First-principles data

formula & space group & method & RPA formation energy per O atom [eV] \\
\hline
AlVO3 & R-3, no. 148 & derived from the RPA on formation and cohesion (on r²SCAN's orbitals) & -4.83 \\
LaYO3 & Cm, no. 8 & derived from the RPA on formation and cohesion (on r²SCAN's orbitals) & -6.20 \\
MgAl2O4 spinel & - & derived from the RPA on formation and cohesion (on r²SCAN's orbitals) & -5.88 \\
MgScHfTiO6 & R3, no. 146 & derived from the RPA on formation and cohesion (on r²SCAN's orbitals) & -5.71 \\